| formula | symmetry | case | functional | remark | result |
|---|---|---|---|---|---|
| (100)-oriented WTi<sub>3</sub>C<sub>4</sub> surface | I4/mmm | film thickness 10.7 Å | r²SCAN+SOC | - | work function φ 3.8 eV |
| (10-10)-oriented Sc<sub>6</sub>MoAs<sub>2</sub> surface | P-62m | film thickness 12.6 Å | hybrid DFT (HSE06) | doubtful: it includes the strain energy of another functional's geometry | specific surface energy 1.0 J m⁻² |
| Hf<sub>3</sub>Pd<sub>3</sub>Zn<sub>2</sub> | P6<sub>3</sub>/mcm | Ni replacing Zn (NiZn), site fraction 1/8 | DFT (PBEsol) | doubtful: the average over energy may be far from the value at the Fermi level itself, and can even change the other way | density of states within about 0.4 eV of the Fermi energy 0.683 states/eV per atom |
| In<sub>7</sub>P<sub>2</sub>As<sub>4</sub>Sb | P1 | neutral As-site vacancy (VAs) (site 3 of 4), pure-element reservoirs, 42-atom supercell | AM05 | doubtful: it includes the strain energy of another functional's geometry | defect formation energy 2.4 eV |
| Al<sub>3</sub>Ga<sub>2</sub>N<sub>3</sub>As<sub>2</sub> | C2 | - | DFT (PBEsol) | - | v<sub>L</sub> (polycrystal) 6.734 km s⁻¹; aggregate shear-wave velocity V<sub>S</sub> 3.764 km s⁻¹; Debye characteristic temperature from elastic data 509.2 K |
| Pd6Sn2Si | P-62m | (10-10) surface, 6.0 Å film | PET-MAD-S 1.6 (machine-learned potential) | - | specific surface energy 1.3 J m⁻² |
| In<sub>3</sub>Ga<sub>2</sub>P<sub>5</sub> | I-4m2 | - | DFT (PBEsol) | - | electron effective mass m* 0.07 m_e |
| La<sub>2</sub>AgCu<sub>4</sub>Ge<sub>3</sub> | P-4m2 | neutral antisite Ge on the Cu sublattice (GeCu) (site 2 of 3), 30-atom supercell | DFT (r2SCAN) | - | mean radial shift ⟨Δr⟩ of the defect's first neighbours (negative if inward) 0.098 Å; maximum host-atom displacement 0.100 Å |
| Nb<sub>2</sub>CoPt | P4/mmm | neutral Co-site vacancy (VCo), 32-atom supercell | DFT (PBEsol) | - | density of states within about 0.4 eV of the Fermi energy 0.888 states/eV per atom; spin polarization near E<sub>F</sub> -1.43 %; total spin moment per cell 1.126 μB; largest on-site spin moment 0.566 μB |
| Nb<sub>14</sub>WFe | P4/mmm | - | DFT (r2SCAN) | - | density of states within about 0.4 eV of the Fermi energy 1.112 states/eV per atom |
| SrMgPdAg | R3m | (11-20) surface, 4.6 Å film | SevenNet-l3i5 (machine-learned potential) | - | specific surface energy 0.6 J m⁻² |
| La<sub>3</sub>RhAl<sub>3</sub>Sn<sub>2</sub> | P-62m | - | DFT (r2SCAN) | - | unit-cell edge length a 7.530 Å; c-axis length 4.543 Å; density ρ 6.237 g/cm^3; average nearest-neighbour interatomic distance 2.899 Å; minimum interatomic distance 2.763 Å |